formula & symmetry & case & method & remark & result \\
\hline
monoclinic hafnium oxide & - & pair made of an In-on-Hf substitution and a Sc-on-Hf substitution, charge -1, spin 1/2, about C1 symmetry, nucleus: O with 2 Hf at 2.05 to 2.07 Å and 1 Sc at 2.15 Å, 2.4 Å from the atom with the most spin & HSE06 & a lower, rearranged state exists & isotropic part of the ¹⁷O hyperfine tensor -40.4 MHz; anisotropic ¹⁷O hyperfine coupling constant b (A∥ = a + 2b) -34.7 MHz; ¹⁷O CQ -3.31 MHz; η 0.53; Voronoi atomic spin population ρ 0.210 electrons; s-projected spin magnetization within the atom's PAW sphere 0.006 electrons \\
theta-Al2O3 & C2/m & Si on Al's site next to Si on Al's site, charge +1, spin 1/2, on the Al site with 4 O at a mean 1.77 Å and the Al site with 4 O at a mean 1.77 Å, about Cs symmetry, nucleus: O with 3 Al at 1.75 to 1.86 Å, 3.1 Å from the atom with the most spin & r2SCAN on HSE06 geometries & this charge is never the stable one; in a test radical the isotropic part was over 25% off the all-electron value & isotropic part of the ¹⁷O hyperfine tensor -24.0 MHz; anisotropic ¹⁷O hyperfine coupling constant b (A∥ = a + 2b) -3.76 MHz \\
beta-Ga2O3 & C2/m & C on O's site next to C on O's site, charge +1, spin 1/2, on the O site with 3 Ga at a mean 1.91 Å and the O site with 3 Ga at a mean 1.91 Å, about Ci symmetry, nucleus: O with 4 Ga at 1.90 to 2.11 Å, 3.18 Å from the atom with the most spin, mean of 2 alike & DD-PBE0 on HSE06 geometries & - & isotropic part of the ¹⁷O hyperfine tensor -10.5 MHz; anisotropic ¹⁷O hyperfine coupling constant b (A∥ = a + 2b) -2.33 MHz; ¹⁷O CQ -2.60 MHz; Voronoi atomic spin population ρ 0.015 electrons \\
HfZrO4 & Pc & N on O's site next to Sc on Hf's site, polar orthorhombic phase, Hf and Zr in alternate (001) planes, charge +1, spin 1/2, on the O site with 2 Hf and 1 Zr at a mean 2.11 Å, about C1 symmetry, nucleus: O with 2 Hf at 2.12 to 2.29 Å and 2 Zr at 2.16 to 2.19 Å, 2.52 Å from the atom with the most spin & DD-PBE0 on HSE06 geometries & - & isotropic part of the ¹⁷O hyperfine tensor -5.89 MHz; anisotropic ¹⁷O hyperfine coupling constant b (A∥ = a + 2b) -2.79 MHz; ¹⁷O CQ -1.52 MHz; Voronoi atomic spin population ρ 0.014 electrons \\
baddeleyite (zirconia) & - & pair made of a Cl-on-O substitution and a Ta-on-Zr substitution, charge -1, spin 1/2, on the O site with 3 Zr at a mean 2.09 Å, about C1 symmetry, nucleus: O with 3 Zr at 2.04 to 2.15 Å, 3.44 Å from the atom with the most spin & PBEsol on HSE06 geometries & this charge is never the stable one & isotropic part of the ¹⁷O hyperfine tensor -2.73 MHz; anisotropic ¹⁷O hyperfine coupling constant b (A∥ = a + 2b) -1.64 MHz; Voronoi atomic spin population ρ 0.022 electrons \\
cubic Y2O3 & Ia-3 & F on O's site next to a vacancy of Y, charge -1, spin 1/2, on the Y site with 6 O at a mean 2.28 Å, about C1 symmetry, nucleus: O with 4 Y at 2.26 to 2.32 Å, 2.79 Å from the atom with the most spin & DD-PBE0 on HSE06 geometries & this charge is never the stable one & isotropic part of the ¹⁷O hyperfine tensor -6.39 MHz; anisotropic ¹⁷O hyperfine coupling constant b (A∥ = a + 2b) -6.98 MHz; ¹⁷O CQ -1.25 MHz; Voronoi atomic spin population ρ 0.038 electrons \\
rutile titanium dioxide & P42/mnm & Pd-on-Ti substitution, charge +2, spin 1, about Cs symmetry, nucleus: O with 3 Ti at 1.93 to 2.10 Å, 2.69 Å from the atom with the most spin & r2SCAN on HSE06 geometries & a lower, rearranged state exists; in a test radical the isotropic part was over 25% off the all-electron value & isotropic part of the ¹⁷O hyperfine tensor -8.28 MHz; anisotropic ¹⁷O hyperfine coupling constant b (A∥ = a + 2b) 3.82 MHz \\